Crystal  Space group  Method  Remark  Formation energy [eV/atom]
VB3  No. 166  DFT-HSE06  -  -0.4
PdCuBiO  No. 129  MS-PBEl  -  -0.2
YScTa  No. 107  SevenNet-l3i5 (machine-learned potential)  -  0.3
LiNbOsSi  No. 216  DFT-r2SCAN  -  -0.6
YAlHfN2  No. 12  PET-OMAD-S (machine-learned potential)  doubtful: it includes the strain energy of another functional's geometry  -1.4
Sr2AuCuAs2  No. 187  DFT-r2SCAN  -  -1.0
Ga2Al3P3Bi2  No. 44  DFT-r2SCAN  -  -0.3
FePt2In  No. 123  SOGGA  not the ground state  -0.3
YScAu  No. 107  DFT-r2SCAN  -  -0.6
Sc4SeS5  No. 6  vdW-DF2  -  -2.1
ZnIn3BiTe4  P1  AM05  doubtful: it includes the strain energy of another functional's geometry  -0.2
Ga3AlAs2Sb2  No. 156  DFT-HSE06  -  -0.4